Computed values

compound, space group, case, method, remark, result
the gas-phase dissociation InHMe2 → InMe2 + H, -, -, ωB97M-V//ωB97X-D3(BJ), not checked against measurements, bond dissociation energy (BDE) at 0 K 3.05 eV
2H-WS2, P63/mmc, Re_W, DD-RSH-CAM, "spin-orbit coupling matters here, and is left out; less sure for a partly filled d or f shell", ε(+1/0) − Ev 1.06 eV; donor ionization energy (+1/0) 0.56 eV; acceptor ionization energy (0/-1) 1.45 eV; Ec − ε(0/-1) 0.17 eV
gas-phase reaction Nb(NtBu)(OtBu)3 → Nb(NtBu)(OH)(OtBu)2 + Me2C=CH2, -, -, ωB97M(2)//PBE0-D3(BJ), not checked against measurements, reaction enthalpy at 298 K 82.4 kJ/mol
transition state of the gas-phase silylation Ru(CH3)Cp(CO)2 + SiH4 → Ru(SiH3)(CH3)(CO)2 + CpH, -, on the S = 0 spin surface, ωB97X-D3(BJ), -, d(H–C) of the forming bond 1.68 angstrom; Mayer bond order of the incipient H···C bond 0.30
"180° polarization domain wall on the (100) plane of orthorhombic HfO2 (space group No. 29, Pca2_1)", -, "with the tetragonal pattern reversed and the polar layers in register, at -3% biaxial strain across the polar axis", HSE06 on r²SCAN+rVV10 geometries, not checked against measurements, "calculated bandgap energy (of a single domain, on the supercell's k-mesh) 6.0 eV; calculated bandgap energy (with the walls, on the supercell's k-mesh) 5.9 eV; valence-band edge shift with respect to the single domain 0.07 eV; CBM shift with respect to the single domain -0.10 eV"
"180° polarization domain wall on the (100) plane of orthorhombic ZrO2 (space group No. 29, Pca2_1)", -, "with the tetragonal pattern reversed and the polar layers in register, at -2% biaxial strain across the polar axis", r²SCAN+rVV10, not checked against measurements, "DW energy 142.2 mJ/m²; domain-wall migration barrier for a one-step move of the whole wall, oxygen crossing the cation plane 38.8 mJ/m²; field that removes the barrier for the whole wall to move at 0 K (with oxygen crossing the cation plane) 3.9 MV/cm; ΔP across the domain wall (oxygen crossing the cation plane) 128.9 μC cm⁻²; domain-wall expansion (wall-normal) -5 pm"
"amorphous SiBCN (hydrogen content 8 at.%, cell composition Si28B24N54C8H10)", -, "reaction B-N + NH3 → B-NH2 + H-N of one molecule with one B-N bond, at a 1.45 Å bond chosen as representative, where the B under attack is bound to 2 N and 1 C and the departing N to 1 B and 2 Si, that N having back bonds at 104° and 116° to the bond", r²SCAN+rVV10, the glass is a bond-switching model; this glass's gap and easiest reactions may be those of defects, calculated Γ-point band gap of the cell before the molecule is introduced 2.67 eV; calculated zone-centre energy gap of the cell before the neighbouring molecule reacts 2.57 eV
O interstitial in amorphous In-Ga-Zn-O (In:Ga:Zn = 1:3:6), -, "at a site where it rests at charge 0 as a peroxide ion, with O bonded to Ga at 1.95 Å, Zn at 2.00 Å, Zn at 2.23 Å, and O bonded to In at 2.31 Å, In at 2.36 Å", DD-PBE0, "a learned potential made the glass; not checked against measurements, and a related check on crystals missed; a single hole may be bound too weakly; one site in one model", Ec − ε(0/-1) 1.23 eV; acceptor ionization energy (0/-1) 2.43 eV